Calculated properties

crystal, case, theory, remark, result
amorphous InGaZnO4 of low density (4.75 g/cm³), "O atom (neighbours Zn at 1.82 Å (which has 3 O), Ga at 1.84 Å (4 O), Zn at 1.94 Å (4 O); 2.92 Å from the defect) at an O vacancy holding one H (charge -1; as H on metal; the missing O was bonded to 1 Ga and 2 Zn; nearest metals Ga at 1.8 Å, Zn at 2.3 Å, Zn at 2.7 Å, In at 3.1 Å and Ga at 3.8 Å)", r²SCAN, "not checked against measurements; a learned potential made the glass; metals trap two of the electrons, and in HSE06 such forms are almost never as stable as charge +1; without the cell's charged background, about 0.2 eV higher per unit of positive charge; with the core hole its sign may differ", initial-state O 1s core-level binding energy shift relative to the O average in the defect-free film -0.20 eV; defect-induced initial-state shift in the O 1s binding energy of the same atom -0.95 eV
"methylated amorphous SiO2 (a model of SiOCH), with 2.8 Si-CH3 and 1.4 OH per nm²", "(1-ethyl-1,4-cyclohexadiene)(ethylbenzene)ruthenium adsorbed, 1.45 nm² cell", r²SCAN+rVV10, not checked against measurements; one patch of a glass that a learned potential made; the slab may have a lower form, non-dissociative adsorption energy (negative if bound) -0.91 eV
bare Ru(0001), "reaction [C2H5S]* + HfCl4 → Cl* + [C2H5S]HfCl3 at a full inhibitor layer of ethanethiol (bound by EtSH → C2H5S* + ½ H2; 6.3 per nm²), less one molecule per cell,, 1.57 nm² cell, gas at 10 Pa", transition-state theory on rev-vdW-DF2//r²SCAN+rVV10, not checked against measurements; no saddle was found; the products lie above the transition state; with estimated vibrations, log10 of the reaction probability at 250 °C -10.4